Q: What does r2SCAN give for iron in an interstitial position (Fe_i) in 4H-SiC (4H polytype, charge -2) (remark: such values missed their lab check)?
A: The initial-state C 1s BE shift vs. pristine bulk (one atom at 2.0 Å from the defect center, lower-valued of 2 distinct environments there) is -0.76 eV, the average initial-state C 1s core-level shift (CLS, binding-energy scale) from pristine bulk for 3 atoms in the shell 2.0 Å from the defect center, higher in value of the shell's 2 environments is -0.70 eV and the initial-state C 1s core-level shift (CLS) in binding energy vs. pristine bulk, mean over 5 atoms 3.6 Å from the defect centre is -0.71 eV.

Task: estimate the r2SCAN result for Ge on C's site next to interstitial C in C in Fd-3m (charge -2) (remark: such values missed their lab check; one k-point can split like atoms by about 0.3 eV).
Answer: initial-state C 1s core-level shift ΔEB with respect to the perfect crystal for the atom at 1.1 Å from the defect centre -4.52 eV, initial-state C 1s BE shift vs. pristine bulk (one atom at 1.2 Å from the defect center, lower-valued of 2 distinct environments there) -6.86 eV, initial-state C 1s core-level binding energy shift relative to the pristine crystal for an atom 1.2 Å from the defect center (higher value of 2 inequivalent site types at that distance) -5.91 eV, initial-state C 1s core-level shift (CLS) in binding energy vs. pristine bulk, mean over 2 atoms 2.1 Å from the defect centre -2.03 eV, initial-state C 1s core-level shift (CLS) in binding energy vs. pristine bulk, mean over 2 atoms 2.2 Å from the defect centre -2.49 eV and initial-state C 1s core-level shift (CLS) in binding energy vs. pristine bulk, mean over 2 atoms 2.5 Å from the defect centre -2.82 eV